DFT results

crystal, system, method, remark, result
the reaction MoOCl3* + Zn* → MoOCl2* + ZnCl* on Mo(110), -, harmonic transition-state theory on optB88-vdW//rev-vdW-DF2, "the same calculation in rev-vdW-DF2 missed its lab check on barriers; only an estimate, as no saddle converged", "200 °C forward rate constant per site at unit coverages, log10(k/s⁻¹) 5.8; 300 °C forward rate constant per site at unit coverages, log10(k/s⁻¹) 7.1; 400 °C forward rate constant per site at unit coverages, log10(k/s⁻¹) 7.9; log10(k_rev/s⁻¹) at 300 °C, per site at unit coverages 8.2"
the reaction Ru(chd)(CO)3* → Ru(cyclo[CH2CHCHCHCHCH])(CO)3* + H* on Ru/Si-terminated CsCl-type RuSi(110), "chd: 1,3-cyclohexadiene", harmonic transition-state theory on rev-vdW-DF2, "this method missed its lab check on barriers; the barrier may be too low, as DFT didn't follow the whole path", "log₁₀ of the forward rate constant k_f (s⁻¹) at 200 °C 4.8; log₁₀ of the forward rate constant k_f (s⁻¹) at 300 °C 6.3; log₁₀ of the forward rate constant k_f (s⁻¹) at 400 °C 7.4; log10(k_rev/s⁻¹) at 300 °C, per site at unit coverages -3.5; log10 of the reaction probability per gas-surface collision at 300 °C -5.9"
"loss of one H atom from adsorbed CHNH2 to the Ru(10-11) surface, leaving CNH2* and H*", -, harmonic transition-state theory on RPBE//rev-vdW-DF2, -, "log₁₀ of the forward rate constant k_f (s⁻¹) at 200 °C 10.0; log₁₀ of the forward rate constant k_f (s⁻¹) at 300 °C 10.6; log₁₀ of the forward rate constant k_f (s⁻¹) at 400 °C 11.1; log10(k_rev/s⁻¹) at 300 °C, per site at unit coverages 4.1"
RuH2(PF3)2(a) → RuH(PF3)2(a) + H(a) on the Al-terminated (100) face of RuAl, -, harmonic transition-state theory on rev-vdW-DF2, this method missed its lab check on barriers, "log₁₀ of the forward rate constant k_f (s⁻¹) at 200 °C 0.4; log₁₀ of the forward rate constant k_f (s⁻¹) at 300 °C 2.7; log₁₀ of the forward rate constant k_f (s⁻¹) at 400 °C 4.3; log10(k_rev/s⁻¹) at 300 °C, per site at unit coverages 7.5"
surface reaction RhCl(CO)2(ads) + O(ads) → RhCl(CO)(ads) + CO2(ads) on Rh(111) bearing 6.0 preadsorbed O per nm², slab area 1.01 × 10⁻¹⁴ cm² per cell, harmonic transition-state theory on optB88-vdW//rev-vdW-DF2, "the same calculation in rev-vdW-DF2 missed its lab check on clean surfaces' barriers; the layer rearranges into a higher form than its reference, and a lower one may exist; the barrier may be too low, as DFT didn't follow the whole path; may be too fast, as any rise to the separated fragments isn't counted", "200 °C forward rate constant per site at unit coverages, log10(k/s⁻¹) -1.3; 300 °C forward rate constant per site at unit coverages, log10(k/s⁻¹) 1.2; 400 °C forward rate constant per site at unit coverages, log10(k/s⁻¹) 2.9"
H2_ads + I_ads -> HI_ads + H_ads on Al3Sc(111) (mixed Al/Sc-terminated), -, harmonic transition-state theory on rev-vdW-DF2, "this method missed its lab check on barriers; a lower path, on which other bonds change too, may exist", "200 °C forward rate constant per site at unit coverages, log10(k/s⁻¹) -3.0; 300 °C forward rate constant per site at unit coverages, log10(k/s⁻¹) -0.3; 400 °C forward rate constant per site at unit coverages, log10(k/s⁻¹) 1.6; log10(k_rev/s⁻¹) at 300 °C, per site at unit coverages 10.4"
the reaction CH2NC* → CH2* + CN* on Al/Ir-terminated IrAl(110), -, harmonic transition-state theory on optB88-vdW//rev-vdW-DF2, the same calculation in rev-vdW-DF2 missed its lab check on barriers, "log₁₀ of the forward rate constant k_f (s⁻¹) at 200 °C 9.4; log₁₀ of the forward rate constant k_f (s⁻¹) at 300 °C 10.1; log₁₀ of the forward rate constant k_f (s⁻¹) at 400 °C 10.6; log10(k_rev/s⁻¹) at 300 °C, per site at unit coverages 9.8"
the reaction Al(CH3)2(Cp)* → Al(CH3)(Cp)* + CH3* on Al-terminated θ-CuAl2(001), -, harmonic transition-state theory on rev-vdW-DF2, this method missed its lab check on barriers, log₁₀ of the forward rate constant k_f (s⁻¹) at 200 °C 11.6; log₁₀ of the forward rate constant k_f (s⁻¹) at 300 °C 11.9; log₁₀ of the forward rate constant k_f (s⁻¹) at 400 °C 12.1; log10 of the reaction probability per gas-surface collision at 300 °C -0.1
CH2CH(ads) → C2H2(ads) + H(ads) on ε-TaN(10-11) (N termination), -, harmonic transition-state theory on r²SCAN+rVV10//rev-vdW-DF2, "the same calculation in rev-vdW-DF2 missed its lab check on barriers; the barrier may be too low, as DFT didn't follow the whole path", "log₁₀ of the forward rate constant k_f (s⁻¹) at 200 °C 9.3; log₁₀ of the forward rate constant k_f (s⁻¹) at 300 °C 10.0; log₁₀ of the forward rate constant k_f (s⁻¹) at 400 °C 10.6; log10(k_rev/s⁻¹) at 300 °C, per site at unit coverages 1.6"
reaction TiI4* + SiCl3* → TiI3* + SiCl3I* on Si-terminated C49-TiSi2(021) (axes a < c < b), -, harmonic transition-state theory on RPBE//rev-vdW-DF2, "the surface itself rearranges; close to its periodic image, so may depend on the cell's size; further bonds break past the saddle", "200 °C forward rate constant per site at unit coverages, log10(k/s⁻¹) 2.0; 300 °C forward rate constant per site at unit coverages, log10(k/s⁻¹) 3.8; 400 °C forward rate constant per site at unit coverages, log10(k/s⁻¹) 5.2"
H2O* + Cl* -> HCl* + OH* on Ni/Si-terminated NiSi (111), -, harmonic transition-state theory on rev-vdW-DF2, this method missed its lab check on barriers, "200 °C forward rate constant per site at unit coverages, log10(k/s⁻¹) 8.9; 300 °C forward rate constant per site at unit coverages, log10(k/s⁻¹) 9.4; 400 °C forward rate constant per site at unit coverages, log10(k/s⁻¹) 9.9; log10(k_rev/s⁻¹) at 300 °C, per site at unit coverages 11.6"
"surface reaction SiH3SiH2_ads → SiH3_ads + SiH2_ads on Mo5Si3(110), Si termination", -, harmonic transition-state theory on RPBE//rev-vdW-DF2, -, "log₁₀ of the forward rate constant k_f (s⁻¹) at 200 °C 4.3; log₁₀ of the forward rate constant k_f (s⁻¹) at 300 °C 5.5; log₁₀ of the forward rate constant k_f (s⁻¹) at 400 °C 6.4; log10(k_rev/s⁻¹) at 300 °C, per site at unit coverages 1.9"
surface reaction Al(C2H5)3* + TiCl4* → Al(C2H5)3Cl* + TiCl3* on the Al-terminated γ-TiAl(110) surface, -, harmonic transition-state theory on r²SCAN+rVV10//rev-vdW-DF2, the same calculation in rev-vdW-DF2 missed its lab check on barriers; the slab's lower magnetic state isn't used, "200 °C forward rate constant per site at unit coverages, log10(k/s⁻¹) -0.1; 300 °C forward rate constant per site at unit coverages, log10(k/s⁻¹) 2.4; 400 °C forward rate constant per site at unit coverages, log10(k/s⁻¹) 4.1"
reaction Hf(N(CH3)2)(NH3)* → Hf(HN(CH3)2)(NH2)* on Hf/N-terminated HfN(100), -, harmonic transition-state theory on RPBE//rev-vdW-DF2, the program warned about an electronic state; further bonds break past the saddle, "log₁₀ of the forward rate constant k_f (s⁻¹) at 200 °C 1.1; log₁₀ of the forward rate constant k_f (s⁻¹) at 300 °C 3.0; log₁₀ of the forward rate constant k_f (s⁻¹) at 400 °C 4.3; log10(k_−1/s⁻¹), reverse step, T = 300 °C 0.5"
the reaction TiHBr3* → TiBr3* + H* on Al-terminated Al3Ti(110), -, harmonic transition-state theory on optB88-vdW//rev-vdW-DF2, the same calculation in rev-vdW-DF2 missed its lab check on barriers, log₁₀ of the forward rate constant k_f (s⁻¹) at 200 °C 6.2; log₁₀ of the forward rate constant k_f (s⁻¹) at 300 °C 7.6; log₁₀ of the forward rate constant k_f (s⁻¹) at 400 °C 8.5
"loss of one H atom from adsorbed AlH2Br to the W(110) surface, leaving AlHBr* and H*", -, harmonic transition-state theory on optB88-vdW//rev-vdW-DF2, the same calculation in rev-vdW-DF2 missed its lab check on barriers, "log₁₀ of the forward rate constant k_f (s⁻¹) at 200 °C 12.8; log₁₀ of the forward rate constant k_f (s⁻¹) at 300 °C 12.8; log₁₀ of the forward rate constant k_f (s⁻¹) at 400 °C 12.8; log10(k_rev/s⁻¹) at 300 °C, per site at unit coverages 11.4; log10 of the reaction probability per gas-surface collision at 300 °C 0.0"
reaction Ti(CH3CH(CH3)O)2N* + H* → Ti(CH3CH(CH3)O)N* + CH3CH(CH3)OH* on N/Ti-terminated TiN(100), -, harmonic transition-state theory on RPBE//rev-vdW-DF2, "the saddle is only one stage's, and another may be higher; DFT didn't follow the whole path", "200 °C forward rate constant per site at unit coverages, log10(k/s⁻¹) -7.0; 300 °C forward rate constant per site at unit coverages, log10(k/s⁻¹) -3.6; 400 °C forward rate constant per site at unit coverages, log10(k/s⁻¹) -1.1"
elementary step Al(CH2CHCH2)(N(CH3)2)* → Al(CH2CHCH2)* + N(CH3)2* over the Al/Co-terminated CoAl(110) slab, -, harmonic transition-state theory on RPBE//rev-vdW-DF2, -, "log₁₀ of the forward rate constant k_f (s⁻¹) at 200 °C 4.5; log₁₀ of the forward rate constant k_f (s⁻¹) at 300 °C 6.1; log₁₀ of the forward rate constant k_f (s⁻¹) at 400 °C 7.2; log10(k_rev/s⁻¹) at 300 °C, per site at unit coverages 9.7"
CHNH* → CH* + NH* on Co/Si-terminated CoSi(100), -, harmonic transition-state theory on RPBE//rev-vdW-DF2, -, "log₁₀ of the forward rate constant k_f (s⁻¹) at 200 °C -1.3; log₁₀ of the forward rate constant k_f (s⁻¹) at 300 °C 1.2; log₁₀ of the forward rate constant k_f (s⁻¹) at 400 °C 3.0; log10(k_rev/s⁻¹) at 300 °C, per site at unit coverages 3.5"
elementary step CHNH2* → NH2* + CH* on Ir(111) at an F precoverage of 9.7 nm⁻², slab area 1.03 × 10⁻¹⁴ cm² per cell, harmonic transition-state theory on RPBE//rev-vdW-DF2, -, "log₁₀ of the forward rate constant k_f (s⁻¹) at 200 °C -0.9; log₁₀ of the forward rate constant k_f (s⁻¹) at 300 °C 1.7; log₁₀ of the forward rate constant k_f (s⁻¹) at 400 °C 3.5; log10(k_rev/s⁻¹) at 300 °C, per site at unit coverages 4.4"
the reaction SiCl3* → SiCl2* + Cl* on Si-terminated NbSi2(10-12), -, harmonic transition-state theory on optB88-vdW//rev-vdW-DF2, the same calculation in rev-vdW-DF2 missed its lab check on barriers, "log₁₀ of the forward rate constant k_f (s⁻¹) at 200 °C 10.9; log₁₀ of the forward rate constant k_f (s⁻¹) at 300 °C 11.1; log₁₀ of the forward rate constant k_f (s⁻¹) at 400 °C 11.3; log10(k_rev/s⁻¹) at 300 °C, per site at unit coverages 7.7"
reaction AlH(N(CH3)2)2* → AlH(N(CH3)2)* + N(CH3)2* on Al/Rh-terminated RhAl(110), -, harmonic transition-state theory on rev-vdW-DF2, this method missed its lab check on barriers, "log₁₀ of the forward rate constant k_f (s⁻¹) at 200 °C 5.0; log₁₀ of the forward rate constant k_f (s⁻¹) at 300 °C 6.6; log₁₀ of the forward rate constant k_f (s⁻¹) at 400 °C 7.7; log10(k_rev/s⁻¹) at 300 °C, per site at unit coverages 9.7; log10 of the reaction probability per gas-surface collision at 300 °C 0.0"
"surface reaction Al(CH3O)Cl_ads → AlCl_ads + CH3O_ads on Al3Ta(110), Al termination", -, harmonic transition-state theory on RPBE//rev-vdW-DF2, the saddle has no imaginary mode on a rigid slab, "log₁₀ of the forward rate constant k_f (s⁻¹) at 200 °C 4.5; log₁₀ of the forward rate constant k_f (s⁻¹) at 300 °C 5.9; log₁₀ of the forward rate constant k_f (s⁻¹) at 400 °C 6.9; log10(k_rev/s⁻¹) at 300 °C, per site at unit coverages 12.1"
"SiCl3N(CH3)2* → SiCl2N(CH3)2* + Cl* step on the Si-terminated RhSi(011) slab (MnP prototype, axes b < a < c)", -, harmonic transition-state theory on rev-vdW-DF2, this method missed its lab check on barriers, "log₁₀ of the forward rate constant k_f (s⁻¹) at 200 °C 7.8; log₁₀ of the forward rate constant k_f (s⁻¹) at 300 °C 8.6; log₁₀ of the forward rate constant k_f (s⁻¹) at 400 °C 9.2; log10(k_rev/s⁻¹) at 300 °C, per site at unit coverages -5.5; log10 of the reaction probability per gas-surface collision at 300 °C -1.7"
dissociation of adsorbed SiO into adsorbed O and Si on the Ni-terminated δ-Ni2Si(100) surface (lattice parameters b < a < c), -, harmonic transition-state theory on optB88-vdW//rev-vdW-DF2, the same calculation in rev-vdW-DF2 missed its lab check on barriers, log₁₀ of the forward rate constant k_f (s⁻¹) at 200 °C 4.6; log₁₀ of the forward rate constant k_f (s⁻¹) at 300 °C 6.1; log₁₀ of the forward rate constant k_f (s⁻¹) at 400 °C 7.1; log10 of the reaction probability per gas-surface collision at 300 °C 0.0
"hydrogenation of the surface acac ligand to Hacac* by CH3OH*, leaving CH3O*, on Pt(111)", "Hacac: acetylacetone (enol), acac: acetylacetonate", harmonic transition-state theory on rev-vdW-DF2, this method missed its lab check on barriers, "200 °C forward rate constant per site at unit coverages, log10(k/s⁻¹) 9.8; 300 °C forward rate constant per site at unit coverages, log10(k/s⁻¹) 10.2; 400 °C forward rate constant per site at unit coverages, log10(k/s⁻¹) 10.5; log10(k_rev/s⁻¹) at 300 °C, per site at unit coverages 13.1"
formation of MoO(NH2)Cl* and HCl* from MoO(HCl)(NH2)Cl* on the Mo/N-terminated (001) facet of β-phase Mo2N, -, harmonic transition-state theory on RPBE//rev-vdW-DF2, -, "log₁₀ of the forward rate constant k_f (s⁻¹) at 200 °C 9.7; log₁₀ of the forward rate constant k_f (s⁻¹) at 300 °C 10.2; log₁₀ of the forward rate constant k_f (s⁻¹) at 400 °C 10.5; log10(k_rev/s⁻¹) at 300 °C, per site at unit coverages 9.0"
the reaction CH3CH2CH2* → CH3CH2CH* + H* on Ni(111), -, harmonic transition-state theory on RPBE//rev-vdW-DF2, -, "log₁₀ of the forward rate constant k_f (s⁻¹) at 200 °C 10.0; log₁₀ of the forward rate constant k_f (s⁻¹) at 300 °C 10.6; log₁₀ of the forward rate constant k_f (s⁻¹) at 400 °C 11.0; log10(k_rev/s⁻¹) at 300 °C, per site at unit coverages 7.1"